DFT results

When tetragonal MgAg2In3 [P-4m2] (spin-orbit: if heavy) is calculated with isotropic Eliashberg theory in r²SCAN, the superconducting temperature by isotropic Eliashberg theory is 0.2 K.